Computed values

formula; system; functional; largest F–Mo–S bond angle [degrees]
gaseous MoSF3⁻; triplet, anion of: trifluorosulfidomolybdenum; ωB97X-D3(BJ); 118
gaseous MoF5(SMe)⁻; doublet, anion of: pentafluoro(methanethiolato)molybdenum; ωB97X-D3(BJ); 179
gaseous MoF5(SMe)⁺; doublet, cation of: pentafluoro(methanethiolato)molybdenum; ωB97X-D3(BJ); 179